Calculated properties

We ran HSE06 + transition-state theory with a kT/h prefactor on a Si dangling bond (backed by three Si, a centre of the Pb family) near the interface of SiO2 on (001)-oriented Si (0.9 Å into the Si from interface 1, total charge -1, reaction: Si-H + H in a bond of the channel → bare Si + H2) (remark: one path at one site in one model; the bonds that change differ from those named; the reactants have a lower arrangement; this method missed its lab check) and found that its log10 of the forward rate constant (s⁻¹) from the ZPE-corrected barrier at 125 °C is 8.9 and its log10 of the forward rate constant (s⁻¹) from the ZPE-corrected barrier at 400 °C is 10.8. When a regular Si-N bond near the nitrided SiO2/4H-SiC interface on the polar faces (1.2 Å into the 4H-SiC from interface 2, the C face, (000-1), of 4H-SiC against nitrided SiO2, total charge 0, reaction: Si-N + H2 → Si-H + H-N) is calculated with RPBE + transition-state theory with a kT/h prefactor (remark: one path at one site in one model; not checked against measurements), the log10 of the forward rate constant (s⁻¹) from the ZPE-corrected barrier at 125 °C is -9.9, the log10 of the forward rate constant (s⁻¹) from the ZPE-corrected barrier at 400 °C is -0.3, the log10 of the ZPE-corrected reverse rate constant in s⁻¹ at 125 °C is 7.4 and the log10 of the ZPE-corrected reverse rate constant in s⁻¹ at 400 °C is 9.9. When a normal Ge-O bond close to the Ge(001)/GeO2 interface (1.4 Å into the amorphous GeO2 from interface 1, total charge 0, reaction: Ge-O + H2 → Ge-H + H-O) is calculated with HISS + transition-state theory with a kT/h prefactor (remark: one path at one site in one model; may include a change elsewhere in the stack; not checked against measurements), the log10 of the forward rate constant (s⁻¹) from the ZPE-corrected barrier at 125 °C is -8.3, the log10 of the forward rate constant (s⁻¹) from the ZPE-corrected barrier at 400 °C is 0.6, the log10 of the ZPE-corrected reverse rate constant in s⁻¹ at 125 °C is -10.0 and the log10 of the ZPE-corrected reverse rate constant in s⁻¹ at 400 °C is -0.4. We ran HSE06 + transition-state theory with a kT/h prefactor on oxygen vacancy near the HfSiO4/Si(001) interface (7.1 Å into the amorphous HfSiO4 from interface 1, the upper (001) face of Si against HfSiO4, total charge +1, reaction: H in the O vacancy → the vacancy + H on a nearby anion) (remark: one path at one site in one model; not checked against measurements) and found that its log10 of the forward rate constant (s⁻¹) from the ZPE-corrected barrier at 125 °C is -19.0 and its log10 of the forward rate constant (s⁻¹) from the ZPE-corrected barrier at 400 °C is -5.7.